## ethylenediamine-promoted aqueous Si-Si hydrolysis in Si(SiH3)(OH)2-SiH3 (Si cluster model), 3 additional explicit water molecules, 1 M etchant, associative mechanism
r²SCAN-D4/SMD//B3LYP-D4 results
remark: this method missed its lab check
free energy of the pre-reaction complex with respect to the isolated reactants at 25 °C: -11.0 kJ/mol
ΔG_TS1 vs. isolated reactants (Si–O bond making plus 2 H transfers, T = 25 °C): 41.1 kJ/mol
free energy of intermediate 1 (adduct) at 25 °C with respect to the separated reactants: 20.7 kJ/mol
Gibbs energy change from the separated reactants to transition state 2 (Si–Si bond scission) at 25 °C: 26.9 kJ/mol
G(INT2) − G(separated reactants) at 25 °C (bond broken, new group on the center): -8.3 kJ/mol
ΔG(separated reactants → H-transfer TS3) at 25 °C: -11.0 kJ/mol

## the aqueous oxidation of the Si-Ge bond of SiH(GeH3)2-GeH3 (a cluster model of SiGe) by HO2⁻, 3 further explicit waters, etchant at 1 mol/L, multistep oxidation
ωB97M-V/C-PCM//B3LYP-D4 results
remark: this method missed its lab check
free energy of the pre-reaction complex with respect to the isolated reactants at 25 °C: 34.4 kJ/mol
ΔG‡(TS1) vs. separated reactants (Si–O formation, 25 °C): 25.5 kJ/mol
G(adduct intermediate) − G(separated reactants) at 25 °C: 4.6 kJ/mol
G_rel of TS2 (Ge–O formation, Si–Ge and O–O scission, 25 °C, zero at isolated reactants): 52.6 kJ/mol
ΔG(separated reactants → product complex) at 25 °C: -409.1 kJ/mol

## HF-induced Si–O bond rupture in the HSQ model compound SiH2(OSiH3)–OSiH3 in aqueous media, 3 additional explicit water molecules, 1 M etchant, associative mechanism
LC-ωPBE-D3(BJ)/SMD//B3LYP-D4 results
remark: this method missed its lab check
free energy of the pre-reaction complex with respect to the isolated reactants at 25 °C: 33.2 kJ/mol
ΔG_TS1 vs. isolated reactants (Si–F bond making plus 2 H transfers, T = 25 °C): 50.9 kJ/mol
G(adduct intermediate) − G(separated reactants) at 25 °C: 46.4 kJ/mol
relative Gibbs energy of TS2 at 25 °C (Si-O cleavage and 2 H transfers, separated reactants set to zero): 46.4 kJ/mol
ΔG(separated reactants → product complex) at 25 °C: 27.7 kJ/mol

## reaction Si(OH)3-OSn(OH)3 + HF2⁻ (aqueous Si–O cleavage, Sn silicate cluster model), 3 additional explicit water molecules, 1 M etchant, associative mechanism
LC-ωPBE-D3(BJ)/SMD//B3LYP-D4 results
remark: this method missed its lab check; includes the metal's uptake of water; the metal may hold too few waters; forms with a further bridge, which can be much lower, were left out
free energy of the pre-reaction complex with respect to the isolated reactants at 25 °C: -41.9 kJ/mol
ΔG‡(TS1) vs. separated reactants (Si–F formation, 25 °C): 3.8 kJ/mol
free energy of intermediate 1 (adduct) at 25 °C with respect to the separated reactants: -10.4 kJ/mol
ΔG of the second intermediate vs. separated reactants (adduct, 25 °C): -16.1 kJ/mol
ΔG(separated reactants → TS3) at 25 °C with 3 H transfers in TS3: 0.1 kJ/mol
G_rel of the 3rd intermediate (adduct, T = 25 °C, zero at isolated reactants): -30.4 kJ/mol

## the aqueous cleavage of the Si-O bond of Si(CH2NH2)(OH)2-OSiH3 (a cluster model of a low-k film or a silane's monolayer) by water (helped by H3PO4), 3 further explicit waters, etchant at 1 mol/L, associative path
LC-ωPBE-D3(BJ)/SMD//B3LYP-D4 results
remark: this method missed its lab check
free energy of the pre-reaction complex with respect to the isolated reactants at 25 °C: -51.6 kJ/mol
ΔG‡(TS1) vs. separated reactants (Si–O formation, 25 °C): -13.4 kJ/mol
free energy of intermediate 1 (adduct) at 25 °C with respect to the separated reactants: -16.5 kJ/mol
free energy of the hydrogen-transfer transition state TS2 with respect to the isolated reactants at 25 °C: -4.6 kJ/mol
ΔG of the second intermediate vs. separated reactants (adduct, 25 °C): -6.8 kJ/mol
Gibbs free energy change from the isolated reactants to the third transition state (coupled Si-O cleavage and H transfer) at 25 °C: -3.6 kJ/mol

## aqueous cleavage of the Ti-N bond of Ti(NH2)3-NHTi(NH2)3 (a cluster model of a nitrogen-rich nitride of Ti) by F⁻, 3 additional explicit waters, etchant concentration 1 mol/L, via initial coordination of the entering group to the metal
PBE0-D3(BJ)/SMD//B3LYP-D4 results
remark: this method missed its lab check; includes the metal's uptake of water; the metal may hold too few waters; forms with a further bridge, which can be much lower, were left out
free energy of the pre-reaction complex with respect to the isolated reactants at 25 °C: -249.4 kJ/mol
ΔG‡(TS1) vs. separated reactants (Ti–F formation, 25 °C): -231.9 kJ/mol
ΔG(INT) relative to isolated reactants (bond unbroken, new metal-bound group other than H₂O, T = 25 °C): -277.8 kJ/mol
ΔG(separated reactants → product complex) at 25 °C: -265.9 kJ/mol

## Ge-Si bond oxidation in an aqueous medium with HO2⁻ as the oxidant (SiGe represented by a Ge(OH)3-SiH3 cluster), 3 additional explicit water molecules, 1 M etchant, stepwise oxidation
ωB97M-V/C-PCM//B3LYP-D4 results
remark: this method missed its lab check
free energy of the pre-reaction complex with respect to the isolated reactants at 25 °C: -9.6 kJ/mol
ΔG‡(TS1) vs. separated reactants (Si–O formation, 25 °C): 2.8 kJ/mol
Gibbs free energy of the first intermediate (bond intact) relative to the separated reactants at 25 °C: -14.8 kJ/mol
ΔG of TS2 vs. separated reactants (Ge–Si cleavage, 25 °C): -5.2 kJ/mol
G_rel of Int2 (bond cleaved without replacement, T = 25 °C, isolated reactants as zero): -76.4 kJ/mol
ΔG(TS3) vs. separated reactants (Si–O formation, H transfer, 25 °C): -40.9 kJ/mol

## aqueous cleavage of the In-O bond of In(OH)2(H2O)-OSn(OH)3 (a cluster model of an oxide of In, Ga, Zn or Sn, such as IGZO or ITO) by acid hydrolysis with H3O⁺, microsolvated by 3 additional H2O, c(etchant) = 1 mol/L, bond hydrolysis
LC-ωPBE-D3(BJ)/SMD//B3LYP-D4 results
remark: this method missed its lab check; includes the metal's uptake of water; the metal may hold too few waters; forms with a further bridge, which can be much lower, were left out
free energy of the pre-reaction complex with respect to the isolated reactants at 25 °C: -110.1 kJ/mol
activation free energy ΔG‡ for breaking the In-O bond at 25 °C (referenced to infinitely separated reactants): -58.8 kJ/mol
ΔG(separated reactants → product complex) at 25 °C: -70.4 kJ/mol

## cleavage of the Si-N bond in Si(OH)3-N(SiH3)2 (Si3N4 cluster model) by aqueous HF in the presence of acetic acid, explicit solvation by 3 extra waters, 1 molar etchant in preassociated form, associative channel
PBE0-D3(BJ)/SMD//B3LYP-D4 results
remark: this method missed its lab check
free energy of the pre-reaction complex with respect to the isolated reactants at 25 °C: 8.8 kJ/mol
ΔG‡(TS1) vs. separated reactants (Si–F formation, 25 °C): 57.0 kJ/mol
free energy of intermediate 1 (adduct) at 25 °C with respect to the separated reactants: 27.8 kJ/mol
ΔG(TS2, 2 H transfers) vs. separated reactants at 25 °C: 64.8 kJ/mol
ΔG of the second intermediate vs. separated reactants (adduct, 25 °C): 19.8 kJ/mol
Gibbs energy ΔG of the Si–N bond-breaking transition state TS3 at 25 °C referenced to infinitely separated reactants: 29.3 kJ/mol

## F⁻-induced Si–O bond scission in the SiO2 model cluster Si(OH)2F-OSiH3 in water, 3 additional explicit water molecules, 1 M etchant, associative mechanism
r²SCAN-D4/SMD//B3LYP-D4 results
remark: this method missed its lab check
free energy of the pre-reaction complex with respect to the isolated reactants at 25 °C: -0.8 kJ/mol
ΔG‡(TS1) vs. separated reactants (Si–F formation, 25 °C): 15.9 kJ/mol
G(adduct intermediate) − G(separated reactants) at 25 °C: -2.9 kJ/mol
ΔG of TS2 vs. separated reactants (Si–O cleavage, 25 °C): 45.9 kJ/mol
ΔG(separated reactants → product complex) at 25 °C: 6.5 kJ/mol

## Ge–H cleavage of GeH(GeH3)(OH)-H by OH⁻ (germanium cluster model, aqueous), 3 additional explicit water molecules, 1 M etchant, associative mechanism
r²SCAN-D4/SMD//B3LYP-D4 results
remark: this method missed its lab check
free energy of the pre-reaction complex with respect to the isolated reactants at 25 °C: 8.3 kJ/mol
G(TS1) − G(separated reactants) for Ge–O bond formation with H transfer at 25 °C: 33.9 kJ/mol
free energy of intermediate 1 (adduct) at 25 °C with respect to the separated reactants: 29.3 kJ/mol
ΔG of TS2 vs. separated reactants (Ge–H cleavage, 25 °C): 104.5 kJ/mol
G(INT2) − G(separated reactants) at 25 °C (bond broken, new group on the center): 78.1 kJ/mol
ΔG(separated reactants → H-transfer TS3) at 25 °C: 76.6 kJ/mol

## cleavage of the Si–Si bond in the Si cluster model SiH2(OH)-SiF3 by aqueous OH⁻, 3 additional explicit water molecules, 1 M etchant, associative mechanism
DLPNO-CCSD(T)/CBS//B3LYP-D4 plus ωB97M-V/SMD solvation results
remark: this method missed its lab check
free energy of the pre-reaction complex with respect to the isolated reactants at 25 °C: -25.9 kJ/mol
ΔG_TS1 vs. isolated reactants (Si–O bond making plus 2 H transfers, T = 25 °C): 29.4 kJ/mol
free energy of intermediate 1 (adduct) at 25 °C with respect to the separated reactants: -23.0 kJ/mol
Gibbs energy change from the separated reactants to transition state 2 (Si–Si bond scission) at 25 °C: -15.3 kJ/mol
G(INT2) − G(separated reactants) at 25 °C (bond broken, new group on the center): -53.0 kJ/mol
Gibbs energy of the third transition state relative to the separated reactants (2 Si-O bonds form and H transfer, 25 °C): -3.2 kJ/mol

## aqueous-phase Ge–H bond breaking by F⁻ attack on a GeH(GeH3)2–H cluster representing germanium, 1 further explicit water, etchant at 1 mol/L, direct path with no adduct
r²SCAN-D4/SMD//B3LYP-D4 results
remark: this method missed its lab check; with so few waters the separated reactants lie too high, so the etchant seems too reactive
free energy of the pre-reaction complex with respect to the isolated reactants at 25 °C: 24.2 kJ/mol
activation free energy ΔG‡ for Ge–H scission with Ge–F bond formation and H transfer at 25 °C (referenced to infinitely separated reactants): 135.8 kJ/mol
ΔG(separated reactants → product complex) at 25 °C: 25.9 kJ/mol

## aqueous oxidation of the Si-Si bond of SiF-Si at a corner of a ten-atom cage cut from silicon and capped with H, as on a (111) face (a cluster model of silicon) by peracetic acid, 3 additional explicit water molecules, 1 M etchant, stepwise oxidation
ωB97M-V/C-PCM//B3LYP-D4 results
remark: this method missed its lab check
free energy of the pre-reaction complex with respect to the isolated reactants at 25 °C: 33.6 kJ/mol
G(adduct intermediate) − G(separated reactants) at 25 °C: 82.0 kJ/mol
ΔG‡ of TS2 for Si–O formation with Si–Si cleavage, O–O cleavage and H transfer at 25 °C, measured from the separated reactants: 107.7 kJ/mol
ΔG(separated reactants → product complex) at 25 °C: -473.2 kJ/mol

## the aqueous cleavage of the Ge-O bond of Ge(OH)3-OSi(OH)3 (a cluster model of SiGe's oxide) by HCl, 3 further explicit waters, etchant at 1 mol/L, its parts already together, associative path
ωB97M-V/C-PCM//B3LYP-D4 results
remark: this method missed its lab check
free energy of the pre-reaction complex with respect to the isolated reactants at 25 °C: 12.8 kJ/mol
ΔG‡(TS1) vs. separated reactants (Ge–Cl formation, 25 °C): 12.3 kJ/mol
free energy of intermediate 1 (adduct) at 25 °C with respect to the separated reactants: 9.4 kJ/mol
free energy of the hydrogen-transfer transition state TS2 with respect to the isolated reactants at 25 °C: 14.2 kJ/mol
ΔG of the second intermediate vs. separated reactants (adduct, 25 °C): 7.7 kJ/mol
Gibbs energy ΔG of the Ge–O bond-breaking transition state TS3 at 25 °C referenced to infinitely separated reactants: 16.8 kJ/mol

## the aqueous cleavage of the Si-O bond of Si(OSi(OH)3)2(OH)-OSi(OH)3 (a cluster model of SiO2) by HF, 3 further explicit waters, etchant at 1 mol/L, associative path
r²SCAN-D4/SMD//B3LYP-D4 results
remark: this method missed its lab check
free energy of the pre-reaction complex with respect to the isolated reactants at 25 °C: 5.6 kJ/mol
G(TS1) − G(separated reactants) for Si–F bond formation with H transfer at 25 °C: 53.1 kJ/mol
G(adduct intermediate) − G(separated reactants) at 25 °C: 46.3 kJ/mol
ΔG(separated reactants → product complex) at 25 °C: 0.9 kJ/mol

## H3O⁺-assisted cleavage of the Sc–O bond by HF in water for the Sc(OH)F(H2O)-OSc(OH)2(H2O) cluster model of Sc2O3, 3 additional explicit water molecules, 1 M preassociated etchant, incoming ligand binds to the metal first
LC-ωPBE-D3(BJ)/SMD//B3LYP-D4 results
remark: this method missed its lab check; includes the metal's uptake of water; the metal may hold too few waters; forms with a further bridge, which can be much lower, were left out
free energy of the pre-reaction complex with respect to the isolated reactants at 25 °C: -143.1 kJ/mol
ΔG‡(TS1) vs. separated reactants (Sc–F formation, 25 °C): -136.2 kJ/mol
ΔG(INT) relative to isolated reactants (bond unbroken, new metal-bound group other than H₂O, T = 25 °C): -189.4 kJ/mol
ΔG of TS2 vs. separated reactants (Sc–O cleavage, 25 °C): -141.7 kJ/mol
ΔG(separated reactants → product complex) at 25 °C: -171.9 kJ/mol

## Ge–Si bond cleavage in GeF3-SiH3 (a cluster model of SiGe) by OH⁻ in aqueous solution, 3 additional explicit water molecules, 1 M etchant, associative mechanism
DLPNO-CCSD(T)/CBS//B3LYP-D4 plus ωB97M-V/SMD solvation results
remark: this method missed its lab check
free energy of the pre-reaction complex with respect to the isolated reactants at 25 °C: 34.5 kJ/mol
G(adduct intermediate) − G(separated reactants) at 25 °C: -61.7 kJ/mol
Gibbs energy of the second transition state relative to the separated reactants (Ge-O forms, Ge-Si breaks and H transfer, 25 °C): 106.1 kJ/mol
ΔG(separated reactants → product complex) at 25 °C: -88.6 kJ/mol

## F⁻-assisted hydrolysis of the Si–N bond in the silicon nitride cluster model Si(NH2)3-NH2 in aqueous solution, 3 additional explicit water molecules, 1 M etchant, associative mechanism
ωB97M-V/C-PCM//B3LYP-D4 results
remark: this method missed its lab check
free energy of the pre-reaction complex with respect to the isolated reactants at 25 °C: 33.5 kJ/mol
ΔG‡(TS1) vs. separated reactants (Si–O formation, 25 °C): 102.6 kJ/mol
G(adduct intermediate) − G(separated reactants) at 25 °C: 22.8 kJ/mol
ΔG of TS2 vs. separated reactants (Si–N cleavage, 25 °C): 28.6 kJ/mol
ΔG(separated reactants → product complex) at 25 °C: -16.5 kJ/mol

## Si-O bond breaking by HCl in the water-solvated Si(CH3)(OH)2-OSiH3 cluster model of a low-permittivity organosilicate, explicit solvation by 3 extra waters, 1 molar etchant in preassociated form, associative channel
ωB97M-V/C-PCM//B3LYP-D4 results
remark: this method missed its lab check
free energy of the pre-reaction complex with respect to the isolated reactants at 25 °C: 12.1 kJ/mol
ΔG_TS1 vs. isolated reactants (Si–Cl bond making plus 2 H transfers, T = 25 °C): 81.4 kJ/mol
G(adduct intermediate) − G(separated reactants) at 25 °C: 79.7 kJ/mol
ΔG(separated reactants → product complex) at 25 °C: 49.2 kJ/mol

## the aqueous cleavage of the Si-O bond of Si(OSiH3)3-OH (a cluster model of SiO2) by H3PO4 with H3O⁺, 3 further explicit waters, etchant at 1 mol/L, its parts already together, associative path
r²SCAN-D4/SMD//B3LYP-D4 results
remark: this method missed its lab check
free energy of the pre-reaction complex with respect to the isolated reactants at 25 °C: 18.2 kJ/mol
G(TS1) − G(separated reactants) for Si–O bond formation with H transfer at 25 °C: 57.9 kJ/mol
G(adduct intermediate) − G(separated reactants) at 25 °C: 57.4 kJ/mol
ΔG(separated reactants → product complex) at 25 °C: 7.0 kJ/mol

## SiCl(OH)2-Cl + H3O⁺(aq) (acid hydrolysis, Si–Cl cleavage), 3 additional explicit water molecules, 1 M etchant, associative mechanism
r²SCAN-D4/SMD//B3LYP-D4 results
remark: this method missed its lab check; probably too high, as the hydronium must stay beside the bond
free energy of the pre-reaction complex with respect to the isolated reactants at 25 °C: 27.4 kJ/mol
ΔG‡(TS1) vs. separated reactants (Si–O formation, 25 °C): 68.1 kJ/mol
G(adduct intermediate) − G(separated reactants) at 25 °C: 54.5 kJ/mol
Gibbs energy of the Si–Cl cleavage/H-transfer transition state TS2 at 25 °C relative to the reactants at infinite separation: 53.3 kJ/mol
ΔG(separated reactants → product complex) at 25 °C: 18.7 kJ/mol

## F⁻-induced Ge–Si bond scission in the SiGe model cluster Ge(SiH3)(OH)2-SiH3 in water, 4 additional explicit water molecules, 1 M etchant, associative mechanism
ωB97M-V/SMD//B3LYP-D4 results
remark: this method missed its lab check
free energy of the pre-reaction complex with respect to the isolated reactants at 25 °C: 19.6 kJ/mol
ΔG‡(TS1) vs. separated reactants (Ge–F formation, 25 °C): 31.6 kJ/mol
free energy of intermediate 1 (adduct) at 25 °C with respect to the separated reactants: 26.9 kJ/mol
ΔG of TS2 vs. separated reactants (Ge–Si cleavage, 25 °C): 118.8 kJ/mol
G(INT2) − G(separated reactants) at 25 °C (bond broken, new group on the center): 114.8 kJ/mol
ΔG(separated reactants → TS3) at 25 °C with 2 H transfers in TS3: 132.7 kJ/mol

## Si–O bond-breaking reaction of water with Si(OSiH3)F2-OSiH3 (a cluster mimicking SiO2) promoted by aqueous ethane-1,2-diamine, 3 additional explicit water molecules, 1 M etchant, associative mechanism
PBE0-D3(BJ)/SMD//B3LYP-D4 results
remark: this method missed its lab check
free energy of the pre-reaction complex with respect to the isolated reactants at 25 °C: 31.3 kJ/mol
ΔG‡(TS1) vs. separated reactants (Si–O formation, 25 °C): 39.9 kJ/mol
free energy of intermediate 1 (adduct) at 25 °C with respect to the separated reactants: 21.6 kJ/mol
ΔG(TS2, 2 H transfers) vs. separated reactants at 25 °C: 16.0 kJ/mol
ΔG of the second intermediate vs. separated reactants (adduct, 25 °C): -26.6 kJ/mol
G_rel of the 3rd intermediate (adduct, T = 25 °C, zero at isolated reactants): -12.1 kJ/mol

## Si–N bond cleavage in Si(NHSiH3)2F-NHSiH3 (silicon nitride cluster model) via acid hydrolysis with aqueous H3O⁺, 3 additional explicit water molecules, 1 M etchant, associative mechanism
PBE0-D3(BJ)/SMD//B3LYP-D4 results
remark: this method missed its lab check
free energy of the pre-reaction complex with respect to the isolated reactants at 25 °C: 28.8 kJ/mol
ΔG‡(TS1) vs. separated reactants (Si–O formation, 25 °C): 49.2 kJ/mol
free energy of intermediate 1 (adduct) at 25 °C with respect to the separated reactants: 28.7 kJ/mol
free energy of the hydrogen-transfer transition state TS2 with respect to the isolated reactants at 25 °C: 38.0 kJ/mol
ΔG of the second intermediate vs. separated reactants (adduct, 25 °C): 25.3 kJ/mol
ΔG(separated reactants → H-transfer TS3) at 25 °C: 32.3 kJ/mol

## aqueous-phase oxidation of In(OH)2(H2O)-AsH2 (a model cluster for InAs) with Br2 at the In-As bond, 3 additional explicit water molecules, 1 M etchant, stepwise oxidation
LC-ωPBE-D3(BJ)/SMD//B3LYP-D4 results
remark: this method missed its lab check; includes the metal's uptake of water; the metal may hold too few waters
free energy of the pre-reaction complex with respect to the isolated reactants at 25 °C: 13.0 kJ/mol
Gibbs energy of the intermediate relative to the separated reactants (with the bond whole and no new group other than water on the metal after the oxidant has split, 25 °C): -172.2 kJ/mol
ΔG(separated reactants → product complex) at 25 °C: -259.0 kJ/mol

## cleavage of the Si–O bond by H2SO4 in water for the Si(OH)F2-OSiH3 cluster model of SiO2, explicit solvation by 3 extra waters, 1 molar etchant in preassociated form, associative channel
PBE0-D3(BJ)/SMD//B3LYP-D4 results
remark: this method missed its lab check
free energy of the pre-reaction complex with respect to the isolated reactants at 25 °C: 16.6 kJ/mol
ΔG‡(TS1) vs. separated reactants (Si–O formation, 25 °C): 42.7 kJ/mol
free energy of intermediate 1 (adduct) at 25 °C with respect to the separated reactants: 38.7 kJ/mol
ΔG of the second intermediate vs. separated reactants (adduct, 25 °C): 66.7 kJ/mol
Gibbs energy ΔG of the Si–O bond-breaking transition state TS3 at 25 °C referenced to infinitely separated reactants: 73.1 kJ/mol
ΔG(separated reactants → product complex) at 25 °C: 38.4 kJ/mol

## reaction in water in which HO2⁻ oxidizes the Si-H bond of Si(GeH3)F2-H (a molecular model of SiGe), 3 additional explicit water molecules, 1 M etchant, stepwise oxidation
ωB97M-V/C-PCM//B3LYP-D4 results
remark: this method missed its lab check
free energy of the pre-reaction complex with respect to the isolated reactants at 25 °C: 12.3 kJ/mol
G(adduct intermediate) − G(separated reactants) at 25 °C: -60.8 kJ/mol
ΔG(separated reactants → product complex) at 25 °C: -509.5 kJ/mol

## Si–Ge bond cleavage in SiH(GeH3)F-GeH3 (a cluster model of SiGe) by OH⁻ in aqueous solution, 3 additional explicit water molecules, 1 M etchant, associative mechanism
LC-ωPBE-D3(BJ)/SMD//B3LYP-D4 results
remark: this method missed its lab check
free energy of the pre-reaction complex with respect to the isolated reactants at 25 °C: 41.1 kJ/mol
free energy of intermediate 1 (adduct) at 25 °C with respect to the separated reactants: -14.8 kJ/mol
ΔG of TS2 vs. separated reactants (Si–Ge cleavage, 25 °C): 7.6 kJ/mol
G(INT2) − G(separated reactants) at 25 °C (bond broken, new group on the center): 0.3 kJ/mol
ΔG(separated reactants → H-transfer TS3) at 25 °C: 0.4 kJ/mol
ΔG(separated reactants → product complex) at 25 °C: -92.0 kJ/mol

## OH⁻-induced rupture of the Si–Si bond in the model SiGe cluster SiH2(OH)-Si(GeH3)3 in water, 3 additional explicit water molecules, 1 M etchant, associative mechanism
ωB97M-V/C-PCM//B3LYP-D4 results
remark: this method missed its lab check
free energy of the pre-reaction complex with respect to the isolated reactants at 25 °C: -10.5 kJ/mol
ΔG‡(TS1) vs. separated reactants (Si–O formation, 25 °C): 36.0 kJ/mol
free energy of intermediate 1 (adduct) at 25 °C with respect to the separated reactants: 8.0 kJ/mol
G(INT2) − G(separated reactants) at 25 °C (bond broken, new group on the center): -52.0 kJ/mol
ΔG(separated reactants → H-transfer TS3) at 25 °C: -25.5 kJ/mol
ΔG(separated reactants → product complex) at 25 °C: -92.4 kJ/mol

## aqueous-phase reaction Ge(GeH3)(SiH3)(OH)-GeH3 + H2O (Ge–Ge cleavage, SiGe cluster model), model with 3 extra explicit waters, reacting directly in pure water without forming an adduct
PBE0-D3(BJ)/SMD//B3LYP-D4 results
remark: this method missed its lab check
free energy of the pre-reaction complex with respect to the isolated reactants at 25 °C: 11.1 kJ/mol
Gibbs energy of the transition state relative to the separated reactants (Ge-O forms, Ge-Ge breaks and H transfer, 25 °C): 143.1 kJ/mol
ΔG(separated reactants → product complex) at 25 °C: 27.5 kJ/mol

## the aqueous cleavage of the Ge-F bond of [GeF4-F]⁻ by OH⁻, 3 further explicit waters, etchant at 1 mol/L, associative path
PBE0-D3(BJ)/SMD//B3LYP-D4 results
remark: this method missed its lab check; continuum solvation is poor at so high a charge
free energy of the pre-reaction complex with respect to the isolated reactants at 25 °C: 38.3 kJ/mol
G(TS1) − G(separated reactants) for Ge–O bond formation with H transfer at 25 °C: 45.7 kJ/mol
G(adduct intermediate) − G(separated reactants) at 25 °C: -64.6 kJ/mol
ΔG of TS2 vs. separated reactants (Ge–F cleavage, 25 °C): -6.2 kJ/mol
ΔG(separated reactants → product complex) at 25 °C: -45.3 kJ/mol